Calculated properties

| Formula | Case | Theory | Remark | ¹¹⁵In C_Q [MHz] | EFG asymmetry parameter η |
|---|---|---|---|---|---|
| amorphous InGaZnO4 (a-InGaZnO4) | In atom (bonded to 4 O at 2.06 to 2.19 Å), defect-free quenched configuration #6 | r²SCAN | such values missed their lab check, which had only other elements; a learned potential made the glass; the sign means little, as η is near 1 | -284 | 0.98 |